[DFT-PBE] rutile CrO2 in P42/mnm, (001) surface, 5.8 Å film: calculated energy band gap = 0.69 eV